DFT results

Task: estimate the r²SCAN+rVV10 result for SrYNI₂ (C2/m, no. 12).
Answer: mass density 4.87 g cm⁻³, E_compound − E_competing phases 303 meV atom⁻¹ and cohesive energy 4.48 eV atom⁻¹

As measured, Tb2O2S (P-3m1) has a density of 7.56 g/cm³ (X-ray).
Q: What does r2SCAN meta-GGA give for Tb₂O₂S (P3̄m1, no. 164)?
A: The mass density is 7.62 g cm⁻³ and the E_compound − E_competing phases is -118 meV atom⁻¹.

Q: What does DFT (PBE) give for Lu₄Pt₇Al₆ intermetallic (Im3̄m, no. 229)?
A: The mass density is 12.34 g cm⁻³, the E_compound − E_competing phases is 3 meV atom⁻¹, the cohesive energy is 5.59 eV atom⁻¹ and the density of states at the Fermi level is 0.38 per eV per atom.

Q: What does r2SCAN meta-GGA give for CmB₁₂ (Fm3̄m, no. 225)?
A: The mass density is 5.90 g cm⁻³, the E_compound − E_competing phases is 20 meV atom⁻¹, the cohesive energy is 6.24 eV atom⁻¹ and the density of states at the Fermi level is 0.08 per eV per atom.